| Crystal | Symmetry | Method | Result | lab value |
|---|---|---|---|---|
| BaIr2GeSi | P4/nmm | r2SCAN meta-GGA | net magnetic moment 0.0 μB per atom | - |
| TiTe₂ (titanium ditelluride) | #166 | r2SCAN+rVV10 | density 5.94 g/cm³; energy above competing phases 12 meV/atom; cohesive energy 4.13 eV/atom; states at Fermi level 0.40 per eV per atom | TiTe2 (P-3m1): cohesive energy 3.84 eV per atom (heats of formation); TiTe2 (hexagonal, P-3m1): density 6.34 g/cm³ |